Calculated properties

amorphous InGaZnO_x (In/Ga/Zn molar ratio 2/3/1), O atom (bonded to 1 In, 2 Ga and 1 Zn at 1.99 to 2.18 Å), defect-free quenched configuration #7 / LAK on r2SCAN geometries (remark: such values missed their lab check; a learned potential made the glass) / ¹⁷O quadrupole coupling constant (C_Q) 3.36 MHz
the transition state for diffusion of N into the Al-terminated NiAl(100) surface, 1.5 N atoms/nm², between its most stable site up to 2.15 Å deep and that 2.15 to 4.3 Å deep / rev-vdW-DF2 (remark: run without spin, though it may be magnetic) / largest shift in a host atom's position 0.47 Å / lattice distortion energy of the host 1.16 eV
a single Mn adatom on Ag(110) / r2SCAN+rVV10 (remark: this method missed its lab check on metal adatoms) / adsorption energy referenced to the isolated gas-phase atom (negative if bound) -2.594 eV
anatase TiO2 [I41/amd], Co on Ti's site, net spin 2 μB at charge +1 and 1 μB at charge 0 / HISS (remark: the same atoms are lower as another defect; a lower electronic state was found; such values missed their lab check) / ΔE_rel at q = +1, initial geometry q = 0 1.45 eV / Huang–Rhys factor for lattice relaxation after the charge-state change 0 → +1, evaluated in charge state +1 36 / effective phonon energy ħΩ in charge state +1, along the +1/0 configuration coordinate 36 meV / ΔE_rel at q = 0, initial geometry q = +1 1.43 eV / Huang–Rhys factor for lattice relaxation after the charge-state change +1 → 0, evaluated in charge state 0 28 / effective phonon energy ħΩ in charge state 0, along the +1/0 configuration coordinate 47 meV